Simulation summary

Crystal  Symmetry  Functional  Magnetic moment [μB/atom]
tetragonal Br2 Cl4 K1  I-42d  r2SCAN+rVV10  0.1
monoclinic Co1 Ni2  Pm  r2SCAN  1.1
monoclinic Ni2 Pd2 Pt5  C2/m  r2SCAN  0.4
Ba5La3Ga4O16  P1  r2SCAN  0.0
K4Tc2OCl10  I4/mmm  r2SCAN+rVV10  0.0
trigonal Br9 Li2 Rb3 U1  P-3m1  r2SCAN+U  0.1
monoclinic K1 Mn1 Te3 V1  P21/m  r2SCAN+rVV10  0.0
trigonal Ce1 F6 Na1 Sr1  P3  r2SCAN+U  0.0
CeMnH5  Cmcm  r2SCAN  0.0
CsLiCrTe3  P21/m  r2SCAN+rVV10  0.5
trigonal Mn1 O6 Sr1 Te1  P312  r2SCAN+U  0.0
Ta3Co8Al  P3m1  r2SCAN  1.0
K3USn2S6  C2/m  r2SCAN+rVV10  0.0
rhombohedral Ca3 La2  R-3m  r2SCAN  0.0
monoclinic Bi1 K3 Pu2 S6  C2/m  r2SCAN+rVV10  0.0
La2FeCo3  Cmcm  r2SCAN  0.0
Bi2CoMnO6  C2/c  r2SCAN+U  0.6
monoclinic O13 P3 Ti3  P21/m  r2SCAN+U  0.0
monoclinic Ni1 Y2  C2/m  r2SCAN  0.2
monoclinic Cd2 Co1 O4  P21/c  r2SCAN+U  0.0
tetragonal Ni4 Ti11  P42/mnm  r2SCAN  0.0
ZrFe5P3  Pnma  r2SCAN  0.0
orthorhombic Ag1 Eu1 O4 Ti1  Pbcm  r2SCAN  0.9
tetragonal La3 O4 Te1  P4/mmm  r2SCAN  0.0